DFT results

Zn2SSe (space group I-42d) (-0.5% biaxial strain in the (110) plane) was studied in DFT (r2SCAN), where its average volume per atom equals 21 Å^3/atom.

Within DFT (PBEsol), Co3Ga2B2 (space group No. 65) is found to have an electronic density of states near the Fermi level (within about 0.2 eV) of 0.651 states/eV per atom, an isotropic shear modulus μ (Hill approximation) of 67.23 GPa, an E_Hill of 181.6 GPa, a νH of 0.351, an isotropic aggregate VP of 5.937 km s⁻¹ and a polycrystalline shear wave velocity of 2.847 km s⁻¹.

Within hybrid DFT (HSE06), Ga5Al2P3Sb4 (space group No. 160) is found to have a calculated band gap of 0.2 eV.

Within DFT (PBEsol), Na2LiCe3S6 (space group No. 12) is found to have a Na–neighbour distance averaged over the 6 closest atoms of 2.887 Å and a Li–neighbour distance averaged over the 6 closest atoms of 2.838 Å.

Within DFT (PBEsol), Pb2CdTeO6 (space group Fm-3m) is found to have an average volume per atom of 14 Å^3/atom.

MgYIr2Ga2 (space group No. 164) (-1% biaxial strain in the (0001) plane) was studied in SCAN+rVV10, where its electronic density of states near the Fermi level (within about 0.2 eV) equals 0.293 states/eV per atom, its strain-induced change in total energy equals 3.209 meV/atom and its mean in-plane stress (negative in compression) equals -3.421 GPa.

BaCa (space group No. 65) was studied in DFT (PBEsol), where its E_f equals 0.0 eV/atom.

PbCdSnS3 (space group No. 156) was studied in B1WC, where its calculated band gap equals 0.9 eV.

Within revTPSS, Ca2Al3Ge (space group No. 187) (remark: doubtful: it includes the strain energy of another functional's geometry) is found to have an E_f of -0.3 eV/atom.

KRb3Ag4Se4 (space group No. 107) (+5.4% shear strain between [001] and [110]) was studied in hybrid DFT (HSE06), where its calculated band gap equals 1.4 eV.

AgHgSc2Au4Si4 (space group No. 44) was studied in rMS-RPBEl, where its electronic density of states near the Fermi level (within about 0.4 eV) equals 0.346 states/eV per atom.

Within DFT (r2SCAN), Ti6HfNb2In3 (space group No. 65) (-1.2% biaxial strain in the (001) plane) is found to have a calculated band gap of 0.0 eV.

Within GAM, Na3HCl2 (space group No. 164) is found to have an E_f of -1.2 eV/atom.

SnHg2ZnTe4 (space group No. 115) was studied in hybrid DFT (HSE06), where its D_calc equals 6.303 g/cc, its average nearest-neighbor distance equals 2.821 Å, its unit cell dimension a equals 4.593 Å, its unit-cell edge length c equals 13.68 Å and its average Sn-site bond length (4 nearest neighbors) equals 3.094 Å.

LaPd2Ga (space group R-3m) was studied in DFT (r2SCAN), where its average volume per atom equals 21 Å^3/atom.

CaSc2Ir3 (space group No. 123) was studied in DFT (r2SCAN), where its electronic density of states near the Fermi level (within about 0.2 eV) equals 0.380 states/eV per atom.

Cd3ZnS3Te (space group No. 6) (+1% biaxial strain in the (010) plane, other dimensions held) was studied in DFT (LDA), where its strain-induced change in total energy equals 2.200 meV/atom and its mean in-plane stress (negative in compression) equals 1.364 GPa.

Ti3MoCN3 (space group No. 160) was studied in DFT (PBEsol) (remark: without LO-TO splitting), where its ω_max(Γ) equals 685 cm^-1.

VSnS2Se2 (space group No. 164) (on the lattice of NbSnS2Se2) was studied in r²SCAN+rVV10, where its electronic density of states near the Fermi level (within about 0.2 eV) equals 0.290 states/eV per atom, its spin polarization near the Fermi level equals 86.34 % and its maximum local spin moment equals 1.401 Bohr magnetons.

Na2ZnSnSeS3 (space group No. 8) was studied in PET-OMat-S (machine-learned potential), where its E_f equals -0.8 eV/atom.

Within rSCAN, ZrTa2N (space group No. 129) is found to have a calculated band gap of 0.0 eV.

Sn2Pb3Se2Te3 (space group No. 160) (-2.4% uniaxial strain along [1-100]) was studied in PBEsol0, where its calculated minimum direct band gap equals 0.908 eV.

Pb2Zn5S5Te2 (space group No. 160) (on the lattice of Cd2Zn5S5Te2) was studied in PET-OMat-S (machine-learned potential) (remark: without LO-TO splitting), where its ω_max(Γ) equals 359 cm^-1.

Mg2BeP2 (space group No. 156) was studied in DFT (PBEsol) (remark: without LO-TO splitting), where its ω_max(Γ) equals 545 cm^-1.

Within DFT (PBEsol), SbAsO4 (space group No. 88) is found to have an orientationally averaged effective hole mass (harmonic average) of 1.019 m_e and a highest zone-center phonon frequency of the computed cell of 755.6 cm^-1.

Within DFT (r2SCAN), orthorhombic barium indate (+1.2% uniaxial strain along [100]) is found to have a lowest ω_opt(Γ) (< 0 if imaginary) of 79.92 cm^-1, a mean electronic dielectric constant ε∞ of 4.169 and a direction-averaged n(0) of 2.042.

Within PET-OMat-S (machine-learned potential), CdMoN2 (space group No. 186) is found to have an average volume per atom of 12 Å^3/atom.

NiAs-type aluminum arsenide (+1.2% biaxial strain in the (0001) plane) was studied in optB88-vdW, where its electronic density of states near the Fermi level (within about 0.2 eV) equals 0.204 states/eV per atom, its mean magnitude of the group velocity on the Fermi surface equals 6.530 10⁵ m/s, its strain-induced change in total energy equals 2.025 meV/atom and its mean in-plane stress (negative in compression) equals 1.548 GPa.

Within PET-OMAD-S+D3(BJ) (machine-learned potential), MgCd4Se5 (space group I-4) is found to have a C44 of 19.53 GPa, a νH of 0.392, an isotropic aggregate VP of 3.659 km s⁻¹, a polycrystalline shear wave velocity of 1.545 km s⁻¹ and a Debye temperature from elastic constants of 173.7 K.

Within r²SCAN+D3(BJ), Pt2SeS3 (space group No. 164) is found to have a D_calc of 8.112 g/cc, an average nearest-neighbor distance of 2.406 Å, a unit cell dimension a of 7.177 Å, a unit-cell edge length c of 5.188 Å, a S–neighbour distance averaged over the 3 closest atoms of 2.389 Å and a Se–neighbour distance averaged over the 3 closest atoms of 2.506 Å.

Within hybrid DFT (HSE06), TaPd2 (space group No. 63) (-0.8% biaxial strain in the (001) plane) is found to have a calculated band gap of 0.0 eV.

Cd2Zn3Se4Te (space group No. 160) was studied in SevenNet-0 (machine-learned potential), where its isotropic shear modulus μ (Hill approximation) equals 15.95 GPa, its E_Hill equals 43.11 GPa, its C11 equals 69.97 GPa, its C12 equals 35.58 GPa, its C13 equals 33.86 GPa and its C33 equals 89.25 GPa.